Calculated properties

According to HISS, substitutional Au in Si (total spin moment of 1 μB in the 0 charge state and 0 μB in the -1 charge state) (remark: the spin is unsure; a lower electronic state was found; such values missed their lab check) has a Franck–Condon energy EFC in final charge state 0, from the ground-state geometry of initial charge state -1 of 0.16 eV, a HR factor, q = 0, starting at the q = -1 geometry of 9.4, an effective phonon energy ħΩ in charge state 0, along the 0/-1 configuration coordinate of 17 meV, a Franck–Condon energy EFC in final charge state -1, from the ground-state geometry of initial charge state 0 of 0.14 eV, a HR factor, q = -1, starting at the q = 0 geometry of 9.0 and an effective phonon energy ħΩ in charge state -1, along the 0/-1 configuration coordinate of 16 meV. At the optB88-vdW//r2SCAN+rVV10 level, the reaction O-H* + Hf(MeCp)2Me2 → O-Hf(MeCp)2Me* + CH4 (Hf(MeCp)2Me2 = dimethylbis(methylcyclopentadienyl)hafnium) at a full inhibitor layer of acetic acid (bound by AcOH + OH* → C2H3O2* + H2O; 3.4 per nm²) on amorphous SiO2 with 4.1 OH per nm² (1.45 nm² cell) (remark: not checked against measurements; a spectator ligand has slipped on or left its metal; one patch of a glass that a learned potential made; the slab has a lower form) shows a reaction energy from the separated reactants to the adsorbed products of -0.17 eV. At the DFT-r2SCAN level, polar o-HfO2 with 3.12% of the cations replaced by Te (cell and ions relaxed to zero stress, single Hf31TeO64 SQS cell, single-domain state, 1 along the long axis, 3 along P measured from the fluorite phase) (remark: not checked against measurements) shows an elastic constant C11 of 379 GPa, an elastic constant C22 of 405 GPa, an elastic constant C33 of 399 GPa, an elastic constant C23 of 130 GPa, an elastic constant C13 of 111 GPa and an elastic constant C12 of 146 GPa. At the rev-vdW-DF2//r2SCAN+rVV10 level, the removal of one surface atom as GaF3(g) on restructured β-Ga2O3(010) surface, fluorinated with terminal and bridge-bonded F, onto which 5.8 HF per nm² have been adsorbed (lateral cell area of 1.37 nm²) (remark: not checked against measurements; a rebuilt layer, which a real surface needn't reach; an upper bound) shows an E_removal (easiest site found, any ligands from the surface) of 2.41 eV. At the transition-state theory on ωB97M-V//PBE0-D3(BJ) level, the gas-phase reaction Rh(iPr-amd)(chd) + NH3 → Rh(NH2)(chd) + HiPr-amd (chd: 1,3-cyclohexadiene, iPr-amd: N,N'-diisopropylacetamidinato) (remark: not checked against measurements; the saddle lies below the separated products; the barrier from the reactants' complex may be much higher) shows a base-10 logarithm of the per-molecule reaction rate in s⁻¹ at 200 °C and p(co-reactant) = 100 Pa of -3.4, a base-10 logarithm of the per-molecule reaction rate in s⁻¹ at 300 °C and p(co-reactant) = 100 Pa of -1.2 and a base-10 logarithm of the per-molecule reaction rate in s⁻¹ at 400 °C and p(co-reactant) = 100 Pa of 0.3. At the LDA on r2SCAN geometries level, the intrinsic stacking fault (ISF) on (111) in BN (F-43m, No. 216) (hole concentration 2×10²⁰ cm⁻³) (remark: not checked against measurements) shows a planar fault energy of 189 mJ/m². According to B2GP-PLYP-D3(BJ)//ωB97X-D3(BJ), gaseous PtMe (name: methylplatinum) (remark: not checked against measurements) has a vertical IP of 8.97 eV. According to r2SCAN+rVV10, layered hexagonal (held flat) Al0.67Sc0.33N with La on 2.08% of the cation sites (stress-free, one quasi-random Al31Sc16LaN48 cell) has an effective coordination number (ECN) of N of 4.5 and a mean interatomic distance from N to its bonded neighbors of 2.021 Å. According to optB88-vdW//rev-vdW-DF2, the reaction MoO2I2* + BH2* → MoO2I* + BH2I* on Mo(110) (remark: the same calculation in rev-vdW-DF2 missed its lab check; no saddle, and the path may rise further; a reactant or product has no intact minimum) has a barrier along the proposed path, relative to the separately adsorbed reactants of 1.47 eV. At the DFT-r2SCAN level, atomic nitrogen adsorbed on L12-structured Al3Lu(111) at one atom per cell (surface cell area 120 Å²) (remark: not checked against measurements) shows a fraction of reflected electrons with conserved in-plane wavevector of 0.70 and a probability of electron reflection into another band of 0.31. According to DFT (LDA), ZrO2 with the antipolar Pbca structure (film constrained in plane to the (001) net of the polar phase, biaxially strained by +3%, in its own energetically favored orientation) (remark: not checked against measurements) has a computed band gap of 3.60 eV. At the harmonic transition-state theory on RPBE//rev-vdW-DF2 level, the reaction Ru(C2H5)Cp(CO)2* → Ru(C2H4)Cp(CO)2* + H* on Ru(0001) precovered with 3.8 NH per nm² (simulation cell of 1.59 nm² in the surface plane) (remark: may be too fast, as any rise to the separated fragments isn't counted) shows a log10 of the reactive sticking probability at 300 °C, assuming no blocking by the layer of -17.6. According to ωB97M(2)//PBE0-D3(BJ), the gas-phase reaction LaCp3 + H2O → LaCp2(OH) + CpH (remark: not checked against measurements; the saddle lies below the separated products; the barrier from the reactants' complex may be much higher) has a ΔH‡ (298 K), one step, relative to separated reactants of 36.2 kJ/mol. At the optB88-vdW//r2SCAN+rVV10 level, the reaction N-H* + Mo(NMe2)4 → N-Mo(NMe2)3* + HNMe2 (Mo(NMe2)4 = tetrakis(dimethylamido)molybdenum) on amorphous Si3N4 with 4.3 NH2 and 4.3 NH per nm² (1.16 nm² cell) (remark: r2SCAN+rVV10 missed its lab check on barriers; its edge-sharing tetrahedra may be unusually reactive; one patch of a glass that a learned potential made; the adsorbed and transition states count from slightly different forms of the surface; the slab has a lower form) shows an energy barrier with respect to the adsorbed state of 0.75 eV. At the PBE0-D3(BJ) on r2SCAN+rVV10 geometries level, the reaction Si-N + H2O → Si-OH + H-N of one molecule with one Si-N bond in amorphous SiOCN (hydrogen content 11 at.%, cell composition Si40O40N18C10H14) (for one 1.73 Å Si–N bond chosen for a low-energy transition state, attacked Si bonded to 2 O, 1 N and 1 C, leaving N bonded to 3 Si at 107° and 135° to that bond) (remark: not checked against measurements; the glass is a bond-switching model) shows an insertion energy of the intact molecule from the gas phase to a site beside the bond in the empty glass of -0.45 eV. At the DFT-r2SCAN level, a Zn atom (bonded to 4 O; 3.54 Å from the defect) at interstitial H (charge +1; as a hydroxyl; nearest metals Zn at 2.6 Å, In at 2.7 Å, In at 2.8 Å, Ga at 3.2 Å and Ga at 3.2 Å) in InGaZnO4 in a low-density amorphous state at 5.53 g/cm³ (remark: such values missed their lab check; a learned potential made the glass; includes a lasting rearrangement of the glass) shows a ⁶⁷Zn quadrupolar coupling constant C_Q of 21.1 MHz and an EFG asymmetry parameter η of 0.34. At the HSE06 (relaxed in HSE06) level, interstitial F in amorphous In-Ga-Zn oxide (In:Ga:Zn = 1:3:2) (at a site where it rests at charge -1 as a fluoride ion, with F bonded to Zn at 2.04 Å, Ga at 2.20 Å, In at 2.51 Å, Fermi level at the conduction band minimum, against ½F2) (remark: a learned potential made the glass; not checked against measurements; one site in one model; includes a lasting rearrangement of the glass) shows an E_f (q = -1) of -3.70 eV. According to RPBE//r2SCAN+rVV10, hydroxylated m-HfO2(001) (7.6 bridging OH/nm²) after adsorption of 1.9 HF/nm² (lateral cell area of 1.05 nm²) has a ΔE_vac vs. the unmodified surface (referenced to the potential deep in the slab) of -0.17 eV. According to r2SCAN-D4//ωB97X-D3(BJ), the reactant complex of the gas-phase ligand exchange Ni(tmeda)Cl2 + AlH3 → NiH(tmeda)Cl + AlH2Cl (triplet; tmeda: tetramethylethylenediamine) (remark: not checked against measurements) has an enthalpy change from the free reactants at 298 K of -101.2 kJ/mol. According to ωB97M-V//ωB97X-D3(BJ), gaseous Rh(PH3)⁺ (cation of: (phosphine)rhodium) has a ground state multiplicity M of 3. According to DFT-PBEsol, a 5-atom Ir cluster on monolayer MoSe2 (lowest form found, unreacted with the surface) (remark: the same calculation in r2SCAN+rVV10 missed its lab check; rests on an intact structure that is metastable against reacting with the surface) has a cluster binding energy per atom vs. separated adatoms on the surface (positive = bound) of 1.54 eV, a single-atom removal energy, referenced to an isolated adatom on the surface of 2.26 eV and an E_frag (3 + 2 atoms, fragments adsorbed) of 4.01 eV. According to LAK + Landauer transport, C at the asymmetric 82° grain boundary (-1 3 -2)/(-1 0 1) in C54 TiSi2 (lowest arrangement found, 4.97 solute atoms per nm², with a the shortest axis and c the longest) (remark: the same calculation in r2SCAN missed its lab check on pure metals' clean boundaries) has an excess specific resistance relative to the clean boundary of 0.55 fΩ m², a Sharvin-corrected specific resistance of 2.52 fΩ m², a mean probability of electron backscattering into the (-1 3 -2) grain for incidence from that grain of 61.3 %, a mean probability of electron backscattering into the (-1 0 1) grain for incidence from that grain of 62.2 % and an area-normalized Landauer conductance of 0.2450 ×10¹⁵ S/m². At the r2SCAN+rVV10 level, a vacancy of S beside a vacancy of S across the layer in free-standing monolayer 1T-ZrS2 (remark: a further charge may be stable) shows a stable charge state at midgap Fermi level of 2 e. According to DFT-HSE06, the Ni interstitial in cubic SrTiO3 (Pm-3m, No. 221) (remark: a lower state may be missing; this method missed its lab check on levels) has a zero-phonon line for hole capture in charge state +1 of 2.67 eV, a Franck-Condon shift dFC for capture of a hole by a center of charge +1 of 1.50 eV, an average phonon energy for hole capture in charge state +1 of 64 meV, a lower-bound estimate of the Huang–Rhys parameter S for hole trapping in charge state +1 of 23.5, a classical hole capture barrier from the configuration coordinate diagram (initial charge +1) of 0.23 eV and a PL peak position for radiative hole capture by the +1 charge state of 1.17 eV.